DFT results

With RPBE//rev-vdW-DF2, we obtain for the reaction Ta(NH)Br* + H* → Ta(NH)* + HBr* on N-terminated ε-TaN(10-11) (remark: this method puts whole depositions too far uphill) a reaction energy relative to isolated adsorbed species, without coadsorbate interactions of 3.15 eV. Calculations on the reaction [C4H7O]* + Ru(tmm)(CO)3 → [C4H7O]Ru(tmm)(CO)2* + CO (Ru(tmm)(CO)3 = tricarbonyl(trimethylenemethane)ruthenium) at a full inhibitor layer of butanal (bound by butanal → C4H7O* + ½ H2; 5.6 per nm²) on clean (100) surface of TiN (1.78 nm² cell) with rev-vdW-DF2//r²SCAN+rVV10 (remark: not checked against measurements) yield a reaction energy before product desorption, relative to the separated reactants of 2.47 eV. With RPBE//rev-vdW-DF2, we obtain for cleavage of hydrogen from surface-bound COOH, with CO2 and H both staying adsorbed, on NiSi2(111) terminated by silicon (remark: not checked against measurements) a reaction energy relative to isolated adsorbed species, without coadsorbate interactions of 0.07 eV. Calculations on the reaction Si(OH)(OtBu)3 → Si(OtBu)3* + OH* (Si(OH)(OtBu)3 = tris(tert-butoxy)(hydroxy)silane) on clean W(110) (1.13 nm² cell) with RPBE//r²SCAN+rVV10 (remark: not checked against measurements) yield a reaction energy before product desorption, relative to the separated reactants of 0.95 eV. With rev-vdW-DF2, we obtain for dissociation of adsorbed CH3CH2CH2CH3 into CH3CH2CH2CH2* and H* on Al-terminated θ-CuAl2(001) (remark: not checked against measurements) a reaction energy relative to isolated adsorbed species, without coadsorbate interactions of 0.30 eV. Calculations on Ir(CH2CCH2)(CO)3(a) → Ir(CO)3(a) + CH2CCH2(a) on the iridium (111) surface with rev-vdW-DF2 (remark: this method puts whole depositions too far uphill) yield a reaction energy relative to isolated adsorbed species, without coadsorbate interactions of -0.20 eV. Calculations on SiI2CH3* dissociation to CH3* + SiI2* on Si-terminated MoSi2(112) (tetragonal phase) with RPBE//rev-vdW-DF2 (remark: not checked against measurements; a pose with a barely broken bond is lower) yield a reaction energy relative to isolated adsorbed species, without coadsorbate interactions of -0.12 eV. Calculations on the surface reaction CH3OH* + Cl* ⟶ CH3O* + HCl* on the Mo(321) slab with optB88-vdW//rev-vdW-DF2 (remark: not checked against measurements) yield a reaction energy relative to isolated adsorbed species, without coadsorbate interactions of 1.03 eV. Calculations on the reaction O-H* + Hf(MeCp)2Me(OMe) → O-Hf(MeCp)2(OMe)* + CH4 (Hf(MeCp)2Me(OMe) = methoxo(methyl)bis(methylcyclopentadienyl)hafnium) at a full inhibitor layer of trimethoxy(propyl)silane (bound by Si(nPr)(OMe)3 + H* → SiC5H13O2* + CH4O; 2.8 per nm²), less one molecule per cell, on amorphous SiO2 with 4.1 OH per nm² (1.45 nm² cell) with optB88-vdW//r²SCAN+rVV10 (remark: not checked against measurements; a spectator ligand has slipped on or left its metal; one patch of a glass that a learned potential made; the slab has a lower form) yield a reaction energy before product desorption, relative to the separated reactants of -1.90 eV. Calculations on the reaction O-H* + hexyne → O-(hexyne·H)* (hexyne = 3-hexyne) on a-TiO2 with an OH site density of 4.1 sites/nm² (1.46 nm² cell) with r²SCAN+rVV10 (remark: not checked against measurements; one patch of a glass that a learned potential made) yield a reaction energy before product desorption, relative to the separated reactants of -1.28 eV. Calculations on the reaction Sb (second layer) + Ge (top layer) → Sb (top layer) + Ge (second layer) (direct exchange between the top two layers; the two bonded atoms swap places directly, with no adatom or vacancy to help) on clean Si(001)-2×1, with its top layer of Ge (2.36 nm² cell) with HSE06-D3(BJ)//r²SCAN+rVV10 (remark: not checked against measurements) yield an energy change of the reaction of -0.55 eV and an energy of reaction to the product, lowest-energy site found of -0.73 eV. With r²SCAN+rVV10//rev-vdW-DF2, we obtain for the reaction Rh(cod)(Cp)* + O* → Rh(cyclo[CCHCHCHCH])(cod)* + OH* on Rh(211) (cod: 1,5-cyclooctadiene) (remark: this method puts whole depositions too far uphill; the slab's lower magnetic state isn't used) a reaction energy relative to isolated adsorbed species, without coadsorbate interactions of -1.35 eV. Calculations on CH3C(O)CHCHCHCH(a) → CH3C(O)CHCHCHC(a) + H(a) on the Ru(0001) facet with rev-vdW-DF2 (remark: not checked against measurements) yield a reaction energy relative to isolated adsorbed species, without coadsorbate interactions of -0.35 eV. With ωB97M-V//r²SCAN+rVV10, we obtain for the reaction N-H* + Ru(EtCp)(dmpd) → N-Ru(EtCp)* + Hdmpd (Ru(EtCp)(dmpd) = (2,4-dimethylpentadienyl)(ethylcyclopentadienyl)ruthenium) at a full inhibitor layer of acetic acid (bound by AcOH + NH2* → C2H3O2* + NH3; 4.3 per nm²) on amorphous Si3N4 with 4.3 NH2 and 4.3 NH per nm² (1.16 nm² cell) (remark: not checked against measurements; its edge-sharing tetrahedra may be unusually reactive; one patch of a glass that a learned potential made; the slab has a lower form) a reaction energy before product desorption, relative to the separated reactants of 0.36 eV and an overall energy change of reaction from isolated reactants to isolated products of 1.51 eV. Calculations on the reaction N (adatom) + P (top layer) → N (top layer) + P (adatom) (an adatom's exchange into the top layer) on clean InP (110) (1.47 nm² cell) with RPBE//r²SCAN+rVV10 (remark: not checked against measurements) yield an energy change of the reaction of 0.37 eV. Calculations on the reaction Si2H6* → 2 SiH3* on Si-terminated C54-TiSi2(111) precovered with 8.8 Br per nm² (1.36 nm² cell) with optB88-vdW//rev-vdW-DF2 (remark: not checked against measurements; the surface itself rearranges; an adsorbed state may be short-lived; the layer has a lower arrangement that the search missed; may include a further rebuilding of the surface; the layer is metastable) yield a reaction energy relative to isolated adsorbed species, without coadsorbate interactions of 1.10 eV. Calculations on the reaction RhCl* → Rh* + Cl* on Al/Rh-terminated RhAl(110) with r²SCAN+rVV10//rev-vdW-DF2 (remark: this method puts whole depositions too far uphill) yield a reaction energy relative to isolated adsorbed species, without coadsorbate interactions of -0.10 eV. With optB88-vdW//r²SCAN+rVV10, we obtain for the reaction N-H* + SiCl4 → N-SiCl3* + HCl on a-Si2N2O (NH2: 1.7 nm⁻², OH: 3.4 nm⁻², NH: 3.4 nm⁻²) (1.18 nm² cell) (remark: not checked against measurements; its edge-sharing tetrahedra may be unusually reactive; one patch of a glass that a learned potential made; the slab has a lower form) an overall energy change of reaction from isolated reactants to isolated products of -0.17 eV. Calculations on the reaction Ni(acac)* → Ni(CH3C(O)CHC(CH2)O)* + H* on Ni/Si-terminated NiSi(111) (acac: acetylacetonate) with optB88-vdW//rev-vdW-DF2 (remark: this method puts whole depositions too far uphill) yield a reaction energy relative to isolated adsorbed species, without coadsorbate interactions of -0.09 eV. Calculations on the reaction Si-N + H2O → Si-OH + H-N of one molecule with one Si-N bond in hydrogenated amorphous silicon carbonitride (SiCN:H) with 21% H (modelled as Si46N32C26H28) (mean over 3 typical bonds) with rev-vdW-DF2 on r²SCAN+rVV10 geometries (remark: the same calculation in r2SCAN+rVV10 missed its lab check on reaction energies; the glass is a bond-switching model; this glass's gap and easiest reactions may be those of defects; many such bonds gave no path; at some sites the attacked bond doesn't fully break) yield a reaction energy relative to the gas-phase molecule and the pristine glass (negative = exothermic) of 1.09 eV. Calculations on the reaction O-H* + MoO2Cl2 → O-MoO2Cl* + HCl at a full inhibitor layer of butylamine (bound by BuNH2 + OH* → C4H10N* + H2O; 3.6 per nm²), less one molecule per cell, on amorphous Al2O3 with 7.2 OH per nm² (1.11 nm² cell) with r²SCAN+rVV10 (remark: not checked against measurements; one patch of a glass that a learned potential made; the slab has a lower form) yield a reaction energy before product desorption, relative to the separated reactants of -1.16 eV. Calculations on H2* + I* → HI* + H* on an Al-terminated Al3Ti(110) slab with RPBE//rev-vdW-DF2 (remark: not checked against measurements) yield a reaction energy relative to isolated adsorbed species, without coadsorbate interactions of 1.30 eV. Calculations on the reaction Mo((CH3)3CN)2(N(CH3)2)(NH)* → Mo((CH3)3CN)2(HN(CH3)2)N* on Mo/N-terminated β-Mo2N(001) with rev-vdW-DF2 (remark: this method puts whole depositions too far uphill; the program warned about an electronic state) yield a reaction energy relative to isolated adsorbed species, without coadsorbate interactions of 1.33 eV. Calculations on the reaction CHNH2* → CNH2* + H* on Al/Ir-terminated IrAl(110) with RPBE//rev-vdW-DF2 (remark: not checked against measurements) yield a reaction energy relative to isolated adsorbed species, without coadsorbate interactions of -0.26 eV. Calculations on the reaction AlH2F* → AlHF* + H* on Al-terminated γ-TiAl(110) with r²SCAN+rVV10//rev-vdW-DF2 (remark: this method puts whole depositions too far uphill; a bond is so stretched that an adsorbate may be little more than its pieces; the slab's lower magnetic state isn't used) yield a reaction energy relative to isolated adsorbed species, without coadsorbate interactions of -0.40 eV. Calculations on the reaction AlClF2* → AlF2* + Cl* on Al/Co-terminated CoAl(110) with RPBE//rev-vdW-DF2 (remark: this method puts whole depositions too far uphill) yield a reaction energy relative to isolated adsorbed species, without coadsorbate interactions of -0.16 eV. Calculations on the Langmuir–Hinshelwood step Ta(CH3CH(CH2)CH3)Br4(ad) + H(ad) → TaBr4(ad) + CH3CH(CH3)CH3(ad) on Al3Ta(110) with Al termination with RPBE//rev-vdW-DF2 (remark: this method puts whole depositions too far uphill) yield a reaction energy relative to isolated adsorbed species, without coadsorbate interactions of -1.89 eV. With r²SCAN+rVV10, we obtain for the reaction Hf(NMe2)4 → Hf(NMe2)3* + NMe2* (Hf(NMe2)4 = tetrakis(dimethylamido)hafnium) on bare WC(0001), ending in W (0.88 nm² cell) (remark: not checked against measurements) a reaction energy before product desorption, relative to the separated reactants of -3.37 eV. Calculations on CH3NHCH2CH(a) → CH3NHCH2C(a) + H(a) on the Ni(111) facet with rev-vdW-DF2 (remark: not checked against measurements) yield a reaction energy relative to isolated adsorbed species, without coadsorbate interactions of -0.23 eV. With optB88-vdW//rev-vdW-DF2, we obtain for the reaction Ni(tmeda)Cl2* → NiCl2* + tmeda* on Al/Ni-terminated NiAl(110) (tmeda: tetramethylethylenediamine) (remark: this method puts whole depositions too far uphill) a reaction energy relative to isolated adsorbed species, without coadsorbate interactions of -0.79 eV. Calculations on the reaction H* + H* → H2(g) (recombinative desorption) at the two atoms of one dimer (Ge-H and Ge-H) on H-covered Ge(001)-2×1, strained by −1.5% in its plane (2.48 nm² cell) with rev-vdW-DF2//r²SCAN+rVV10 (remark: not checked against measurements) yield an overall reaction energy, products separated of 0.96 eV, a surface reaction energy excluding product desorption of 0.90 eV and a desorption energy of the gaseous product of 0.06 eV. With optB88-vdW//rev-vdW-DF2, we obtain for the reaction CHCHO* → C2H2* + O* on Cu(111) (remark: not checked against measurements) a reaction energy relative to isolated adsorbed species, without coadsorbate interactions of 0.61 eV.